| Compound | System | Theory | Remark | Result |
|---|---|---|---|---|
| amorphous In-Ga-Zn oxide (In:Ga:Zn = 10:1:1) | In atom (bonded to 6 O; 3.60 Å from the defect) at an O vacancy (charge +2; the missing O was bonded to 4 In; nearest metals In at 2.3 Å, In at 2.5 Å, In at 2.5 Å, In at 3.1 Å and In at 3.6 Å) | LAK on r2SCAN geometries | such values missed their lab check, which had only other elements; a learned potential made the glass | C_Q (e²qQ/h) of ¹¹⁵In -189 MHz |
| single Mo atom on S-deficient freestanding monolayer 1T-SnS2, one S atom removed from the top surface | - | RPBE on r2SCAN+rVV10 geometries | not checked against measurements; a trap on the path costs more to leave; from below, a trap on the path costs more to leave | penetration barrier from above, relative to the landing site 1.14 eV; ΔE‡ for upward passage through the sheet, relative to the landing site on the lower face 1.52 eV |
| amorphous-phase GeSe | one N2 molecule, static geometry at the minimum-energy site of one simulation cell, centre 2.87 Å from the closest atom of the guest-free glass, closest contact N···Ge = 3.07 Å | r2SCAN+rVV10 | a learned potential made the glass | molecular Bader charge -0.12 e; separation of the bonded atoms in the molecule 1.116 Å; greatest distance moved by any atom of the glass 0.51 Å; strain energy of the glass network 0.18 eV |
| Na/Sc co-doped rocksalt ZnO with 8.33% Na and 8.33% Sc on the cation sites | fully relaxed Zn40Na4Sc4O48 supercell, one special quasi-random structure | r2SCAN+rVV10 | this method missed its lab check | relative energy (wurtzite phase = 0) 22.1 meV per formula unit |